Calculated properties

Task: estimate the r²SCAN result for Pt6AuB3 (P1).
Answer: reflectance (450 nm) 50 %, reflectance (550 nm) 53 %, reflectance (633 nm) 56 % and reflectance (650 nm) 56 %

Task: estimate the r²SCAN result for Pt3InSb2 (Cmcm).
Answer: reflectance (450 nm) 56 %, reflectance (550 nm) 61 %, reflectance (633 nm) 61 % and reflectance (650 nm) 61 %